When Al on N's site in wurtzite AlN (P63mc) (charge +1, spin 3/2, about C3v symmetry, nucleus: Al with 4 N at 1.85 to 1.95 Å and 1 Al at 2.61 Å, 4.58 Å from the atom with the most spin, mean of 3 alike) is calculated with HSE06 hybrid DFT (remark: the sign means little, as η is near 1), the aluminum-27 nuclear quadrupole coupling eQV_zz/h is -7.22 MHz and the electric field gradient asymmetry parameter is 0.95.

We ran DD-PBE0 on HSE06 geometries on Oᵢ–Oᵢ in alpha-alumina (No. 167) (charge -1, spin 1/2, about C1 symmetry, nucleus: Al with 7 O at 1.89 to 2.17 Å, 1.91 Å from the atom with the most spin) (remark: this charge is never the stable one) and found that its aluminum-27 nuclear quadrupole coupling eQV_zz/h is 3.66 MHz and its ∫(ρ↑ − ρ↓) dV over the atom's Voronoi cell is -0.009 electrons.

When Feᵢ–Al_Si in Si (silicon) (charge 0, spin 3/2, about Cs symmetry, nucleus: Al with 4 Si at 2.38 to 2.49 Å and 1 Fe at 2.46 Å, part of the defect, 2.46 Å from the atom with the most spin) is calculated with HSE06 hybrid DFT, the aluminum-27 nuclear quadrupole coupling eQV_zz/h is -10.6 MHz, the electric field gradient asymmetry parameter is 0.16, the ∫(ρ↑ − ρ↓) dV over the atom's Voronoi cell is 0.040 electrons, the atomic s spin population ρ_s (PAW sphere) is -0.001 electrons, the atomic p spin population ρ_p (PAW sphere) is 0.014 electrons and the atomic d spin population ρ_d (PAW sphere) is -0.002 electrons.

We ran PBEsol on HSE06 geometries on Al_Sn in rutile tin dioxide (No. 136) (charge 0, spin 1/2, about C2v symmetry, nucleus: Al with 6 O at 1.85 to 2.12 Å, part of the defect, 2.12 Å from the atom with the most spin) and found that its aluminum-27 nuclear quadrupole coupling eQV_zz/h is -2.72 MHz and its ∫(ρ↑ − ρ↓) dV over the atom's Voronoi cell is -0.006 electrons.